| Formula | Space group | Case | Theory | Result |
|---|---|---|---|---|
| rhombohedral GaInZnO4 | R3m | Cr-on-In substitution, ordered model, neutral, 3 unpaired electrons | HSE06 | d(Cr–O) for the 3 closest O atoms 2.05 angstrom; Cr–O stretching force constant for the 3 nearest O neighbors 2.7 eV/Å²; d(Cr–O) for the 4th–6th nearest O atoms 2.05 angstrom; bond-stretching force constant k between Cr and its 4th through 6th closest O atoms 2.4 eV/Å² |
| wurtzite BeO | - | Cr-on-Be substitution, charge -1, 5 unpaired electrons | PBEsol | d(Cr–O) to the closest O atom 1.94 angstrom; radial force constant of the shortest Cr–O pair 12.0 eV/Å²; interatomic distance r between Cr and its 2nd–4th closest O atoms 1.99 angstrom; radial force constant kr between Cr and each of the 2nd to 4th closest neighbouring O atoms 10.0 eV/Å² |
| beta-Ga2O3 | - | Cr-on-Ga substitution, octahedral Ga site, neutral, 3 unpaired electrons | HSE06 | d(Cr–O) for the 3 closest O atoms 1.96 angstrom; Cr–O stretching force constant for the 3 nearest O neighbors 6.6 eV/Å²; d(Cr–O) for the 4th nearest O atom 2.00 angstrom; k_stretch(Cr–O) for the 4th nearest O 5.1 eV/Å²; d(Cr–O) for the 5th–6th nearest O atoms 2.04 angstrom; bond-stretching force constant k between Cr and its 5th through 6th closest O atoms 3.4 eV/Å² |
| alpha-Al2O3 | R-3c | Cr-on-Al substitution, neutral, 3 unpaired electrons | r2SCAN | d(Cr–O) for the 3 closest O atoms 1.94 angstrom; Cr–O stretching force constant for the 3 nearest O neighbors 9.0 eV/Å²; d(Cr–O) for the 4th–6th nearest O atoms 1.99 angstrom; bond-stretching force constant k between Cr and its 4th through 6th closest O atoms 5.9 eV/Å² |